InGa2PAs2 in I-4m2 by PET-OMat-S (machine-learned potential) -> B0 60 GPa
MnCo2Sn in Fm-3m, +3.38% shear strain between [110] and [001] by r2SCAN meta-GGA -> average nearest-neighbor distance 2.532 Å, shortest Co–X distance (X in the first shell) 2.527 Å, d_max from Co to its first coordination shell 2.627 Å
Sc3CoAl3Si2 in P-62m by MACE-MPA-0 (machine-learned potential) -> cell volume per atom 16.3 Å^3/atom
NbTaWMo in Pmmm by r2SCAN meta-GGA -> ρ_calc 13.74 g/cm^3, average nearest-neighbor distance 2.789 Å, a 3.221 Å, lattice parameter b 4.554 Å, unit cell dimension c 4.561 Å, mean distance between the niobium site and the 8 closest atoms 2.790 Å; vs measured: NbTaWMo (bcc, Im-3m): density = 13.75 g/cm³ (as-cast, near-equiatomic)
MoIn4 in Im-3m by WC -> lowest ω_opt(Γ) (< 0 if imaginary) 25.35 cm^-1
ordered PtSn0.5Si0.5S in P21 by LAK (remark: doubtful: it includes the strain energy of another functional's geometry) -> alloy formation enthalpy from the Pca21 parent compounds PtSiS and PtSnS 43.98 meV/atom
WZr2TiN4 in Pmm2 by GGA-PBEsol (remark: without LO-TO splitting) -> ω_max(Γ) 674 cm^-1
Ti2WPt in Fm-3m by r²SCAN+rVV10 -> formation enthalpy -0.57 eV/atom
Bi2TeO6 in Ccce by GGA-PBEsol -> ⟨ε∞⟩ 6.265, direction-averaged n(0) 2.503
ordered Mo0.5W0.5SiC2 in P3m1 by r²SCAN+SOC -> N(E) within ~0.2 eV of EF 0.410 states/eV per atom
PbCdSn2Se4 in C2/m by PET-OMat-S (machine-learned potential) (remark: without LO-TO splitting) -> ω_max(Γ) 143 cm^-1
Sr2CuO2F2 in I4/mmm by WC -> N(E) within ~0.2 eV of EF 0.103 states/eV per atom